Rb12IClBr10 in C2/m by r2SCAN → energy of mixing from Rb6ClBr5 and Rb6IBr5 in the C2/m structure -0.254 meV/atom